Simulation summary

Q: What does GFN1-xTB (tight binding) give for 3R graphite (carbon) (under uniaxial strain of +1.5% in the [11-20] direction, other dimensions fixed)?
A: The energy relative to the unstrained cell is 6.799 meV/atom and the uniaxial stress, positive in tension is 16.73 GPa.